Simulation summary

- V4Se5S3 (Cm): PBEsol+SOC magnetic moment 0.26 μ_B/atom
- L12 FePt3: r²SCAN+SOC (remark: not the ground state) magnetic moment 1.16 μ_B/atom [expt.: FePt3 (disordered, Fm-3m): saturation moment per atom = 1 μB (disordered by plastic deformation, 24.9 at.% Fe)]
- MnGa (#221): optB88-vdW+SOC magnetic moment 1.40 μ_B/atom
- rutile vanadium dioxide, +0.75% (110) biaxial strain: r²SCAN magnetic moment 0.33 μ_B/atom
- ordered MnS0.25Te0.75 (#160): LDA (remark: not the ground state) magnetic moment 2.45 μ_B/atom
- Mn2OsSn (#216), lattice parameters set to Mn2FeSn values: r²SCAN magnetic moment 1.97 μ_B/atom
- Hf2VSSe5 (P3m1): rVV10 magnetic moment 0.12 μ_B/atom
- CoRh2Pd (I-4m2): PBEsol magnetic moment 0.61 μ_B/atom
- Ba2RuAlO6 (#225), [110]–[001] shear strain: +4.5%: r²SCAN (remark: not the ground state) magnetic moment 0.30 μ_B/atom
- Co3Zn (#123): SCAN+rVV10 magnetic moment 1.28 μ_B/atom
- Fe2CoIr6 (#162), +1.5% (0001) biaxial strain: PBEsol magnetic moment 0.73 μ_B/atom
- Ba2CuNiO4 (#12), -2% (001) biaxial strain: optB88-vdW magnetic moment 0.12 μ_B/atom
- CoPtNi2N (#123): MS0 (remark: not the ground state) magnetic moment 0.28 μ_B/atom
- ordered Hf0.5Zr0.5Mn2 (#216): AM05 magnetic moment 0.45 μ_B/atom
- beta-Co2As2O7 (C2/m), at 15 GPa: TM magnetic moment 0.55 μ_B/atom
- SrMn2Sb2 (I4/mmm), at 0.5 GPa: PBEsol+SOC magnetic moment 0.00 μ_B/atom